Calculated properties

With HSE06 (partly with r²SCAN force constants) + T-matrix and Boltzmann transport, we obtain for interstitial Fe in C (space group Fd-3m) (charge -1, 1 unpaired electron, no free-carrier scattering, 1e20 defects/cm³) (remark: the same calculation in r2SCAN missed its lab check on dopants that give free carriers; leaves out scattering by the defect's spin or reorientation; rough, as its spin state depends on the k-points) a lattice thermal conductivity at 300 K (free paths limited by boundaries to 20 nm) of 53.9 W/(m K), a lattice thermal conductivity at 300 K (free paths limited by boundaries to 100 nm) of 115 W/(m K) and a lattice thermal conductivity at 300 K (free paths limited by boundaries to 1000 nm) of 175 W/(m K).

Calculations on a Cu dopant on an In site (Cu(In)) in InP (1×10²⁰ cm⁻³ of defects in the -2 charge state, neglecting phonon-carrier scattering) with PBEsol (partly with r²SCAN force constants) + T-matrix and Boltzmann transport (remark: the same calculation in r2SCAN missed its lab check on dopants that give free carriers; the defect's scattering is probably a little low; the change in the bonds probably reaches beyond the atoms calculated) yield a lattice thermal conductivity at 300 K (with only the defect's force-constant change) of 35.7 W/(m K).

Calculations on Sc on Si's site in 4H-SiC (space group P63mc) (4H polytype, quasi-cubic (k) Si site, charge -1, no free-carrier scattering, averaged over directions) with PBEsol (partly with r²SCAN force constants) + T-matrix and Boltzmann transport (remark: the same calculation in r2SCAN missed its lab check on dopants that give free carriers; the defect's scattering is probably a little low; from a small supercell, whose images affect the defect strongly) yield a lattice thermal conductivity at 300 K (1e17 defects/cm³) of 424 W/(m K), a lattice thermal conductivity at 300 K (1e18 defects/cm³) of 410 W/(m K), a lattice thermal conductivity at 300 K (1e19 defects/cm³) of 339 W/(m K), a lattice thermal conductivity at 300 K (1e20 defects/cm³) of 201 W/(m K) and a lattice thermal conductivity at 300 K (1e21 defects/cm³) of 87.3 W/(m K).

Calculations on a Be dopant on a Si site (Be(Si)) in zinc blende GeSi (space group #216) (ordered model, q = -2, n_def = 1×10²⁰ cm⁻³, without phonon-carrier scattering) with r²SCAN + T-matrix and Boltzmann transport (remark: this method missed its lab check on dopants that give free carriers; the change in the bonds probably reaches beyond the atoms calculated; the real, disordered material conducts heat much less well) yield a lattice thermal conductivity at 300 K (free paths limited by boundaries to 20 nm) of 9.48 W/(m K), a lattice thermal conductivity at 300 K (free paths limited by boundaries to 100 nm) of 24.3 W/(m K) and a lattice thermal conductivity at 300 K (free paths limited by boundaries to 1000 nm) of 55.3 W/(m K).

Calculations on a Nb dopant on an Al site (Nb(Al)) in alpha-Al2O3 (q = +2, defect density 1×10²⁰ cm⁻³, without phonon-carrier scattering, orientational average) with r²SCAN + T-matrix and Boltzmann transport (remark: this method missed its lab check on dopants that give free carriers; the defect's scattering is probably a little low; may not be converged in the phonon mesh) yield a lattice thermal conductivity at 300 K (with only the defect's force-constant change) of 32.2 W/(m K).

Calculations on a Fe dopant on a Sn site (Fe(Sn)) in cassiterite (SnO2) (isotropic average, defect density 1e20 cm-3, +1 charge state, 3 unpaired spins, electron-phonon scattering not included) with PBEsol (partly with r²SCAN force constants) + T-matrix and Boltzmann transport (remark: the same calculation in r2SCAN missed its lab check on dopants that give free carriers; leaves out scattering by the defect's spin or reorientation; the change in the bonds probably reaches beyond the atoms calculated; sensitive to a small gap between the defect's levels) yield a lattice thermal conductivity at 300 K (with only the defect's mass change) of 35.0 W/(m K).

Calculations on La on B's site in zinc-blende BP (space group F-43m) (neutral, La relaxed off the site) with HSE06 (partly with r²SCAN force constants) + T-matrix and Boltzmann transport (remark: the same calculation in r2SCAN missed its lab check; rough, as it's largely extrapolated to long waves; from a small supercell, whose images affect the defect strongly; rough, as an atom is too loosely held to be harmonic; the force constants are rough) yield a lattice thermal conductivity at 300 K (1e21 defects/cm³) of 20.5 W/(m K).

Calculations on a Mo dopant on a Ga site (Mo(Ga)) in GaN (q = +3, defect density 1×10²⁰ cm⁻³, without phonon-carrier scattering, orientational average) with PBEsol (partly with r²SCAN force constants) + T-matrix and Boltzmann transport (remark: the same calculation in r2SCAN missed its lab check on dopants that give free carriers; from a small supercell, whose images affect the defect strongly) yield a lattice thermal conductivity at 300 K (with only the defect's mass change) of 190 W/(m K).

With HSE06 (partly with r²SCAN force constants) + T-matrix and Boltzmann transport, we obtain for a Hf dopant on an In site (Hf(In)) in bixbyite In2O3 (space group #206) (indium site of C2 point symmetry, charge q = +1, scattering from mobile carriers omitted) (remark: the same calculation in r2SCAN missed its lab check on dopants that give free carriers; the defect's scattering is probably a little low) a lattice thermal conductivity at 300 K (1e17 defects/cm³) of 12.8 W/(m K), a lattice thermal conductivity at 300 K (1e18 defects/cm³) of 12.8 W/(m K), a lattice thermal conductivity at 300 K (1e19 defects/cm³) of 12.7 W/(m K), a lattice thermal conductivity at 300 K (1e20 defects/cm³) of 12.2 W/(m K) and a lattice thermal conductivity at 300 K (1e21 defects/cm³) of 9.86 W/(m K).

With r²SCAN + T-matrix and Boltzmann transport, we obtain for a La dopant on a Zn site (La(Zn)) in ZnO (q = +1, defect density 1×10²⁰ cm⁻³, without phonon-carrier scattering, orientational average) (remark: this method missed its lab check on dopants that give free carriers; the defect's scattering is probably a little low) a lattice thermal conductivity at 300 K (free paths limited by boundaries to 20 nm) of 8.92 W/(m K), a lattice thermal conductivity at 300 K (free paths limited by boundaries to 100 nm) of 14.8 W/(m K) and a lattice thermal conductivity at 300 K (free paths limited by boundaries to 1000 nm) of 20.1 W/(m K).

Calculations on a P dopant on a N site (P(N)) in beta-Si3N4 (space group #176) (neutral phosphorus relaxed away from the 6h nitrogen position, 1×10²⁰ defects per cm³, mean over crystal directions) with r²SCAN + T-matrix and Boltzmann transport (remark: this method missed its lab check; may not be converged in the phonon mesh; this method makes the pure crystal's conductivity far too high) yield a lattice thermal conductivity at 300 K (free paths limited by boundaries to 20 nm) of 18.8 W/(m K), a lattice thermal conductivity at 300 K (free paths limited by boundaries to 100 nm) of 37.4 W/(m K) and a lattice thermal conductivity at 300 K (free paths limited by boundaries to 1000 nm) of 66.9 W/(m K).

Calculations on an O dopant on a N site (O(N)) in AlN (defect charge -1, O in a relaxed off-site position, scattering by free carriers excluded, 1e20 defects per cm³, mean over crystal directions) with r²SCAN + T-matrix and Boltzmann transport (remark: this method missed its lab check on dopants that give free carriers; the defect's scattering is probably a little low) yield a lattice thermal conductivity at 300 K (free paths limited by boundaries to 20 nm) of 28.1 W/(m K), a lattice thermal conductivity at 300 K (free paths limited by boundaries to 100 nm) of 57.1 W/(m K) and a lattice thermal conductivity at 300 K (free paths limited by boundaries to 1000 nm) of 86.3 W/(m K).

With r²SCAN + T-matrix and Boltzmann transport, we obtain for V on Hf's site in monoclinic HfO2 (space group P21/c) (charge +1, no free-carrier scattering, 1e20 defects/cm³, averaged over directions) (remark: this method missed its lab check on dopants that give free carriers; the defect's scattering is probably a little low; the host's anharmonic force constants fit less well than usual) a lattice thermal conductivity at 300 K (free paths limited by boundaries to 20 nm) of 4.73 W/(m K), a lattice thermal conductivity at 300 K (free paths limited by boundaries to 100 nm) of 7.03 W/(m K) and a lattice thermal conductivity at 300 K (free paths limited by boundaries to 1000 nm) of 9.62 W/(m K).

Calculations on a B dopant on a Ga site (B(Ga)) in alpha-Ga2O3 (isotropic average, charge-neutral defect, B displaced from the lattice site after relaxation) with PBEsol (partly with r²SCAN force constants) + T-matrix and Boltzmann transport (remark: the same calculation in r2SCAN missed its lab check; the change in the bonds probably reaches beyond the atoms calculated) yield a lattice thermal conductivity at 300 K (1e17 defects/cm³) of 15.2 W/(m K), a lattice thermal conductivity at 300 K (1e18 defects/cm³) of 15.2 W/(m K), a lattice thermal conductivity at 300 K (1e19 defects/cm³) of 14.9 W/(m K), a lattice thermal conductivity at 300 K (1e20 defects/cm³) of 12.9 W/(m K) and a lattice thermal conductivity at 300 K (1e21 defects/cm³) of 7.66 W/(m K).

With PBEsol (partly with r²SCAN force constants) + T-matrix and Boltzmann transport, we obtain for C on As's site in zinc-blende GaAs (space group F-43m) (charge -1, no free-carrier scattering, 1e20 defects/cm³) (remark: the same calculation in r2SCAN missed its lab check on dopants that give free carriers; the defect's scattering is probably a little low) a lattice thermal conductivity at 300 K (free paths limited by boundaries to 20 nm) of 4.87 W/(m K), a lattice thermal conductivity at 300 K (free paths limited by boundaries to 100 nm) of 9.83 W/(m K) and a lattice thermal conductivity at 300 K (free paths limited by boundaries to 1000 nm) of 18.4 W/(m K).

With PBEsol (partly with r²SCAN force constants) + T-matrix and Boltzmann transport, we obtain for a H dopant on a Sb site (H(Sb)) in GaSb (charge state -2, off-site H (interstitial–vacancy-like), free-carrier scattering neglected, defect concentration 1×10²⁰ cm⁻³) (remark: the same calculation in r2SCAN missed its lab check on dopants that give free carriers; from a small supercell, whose images affect the defect strongly; the host's gap nearly or wholly closes in this functional; rough, as an atom is too loosely held to be harmonic) a lattice thermal conductivity at 300 K (with only the defect's mass change) of 21.8 W/(m K).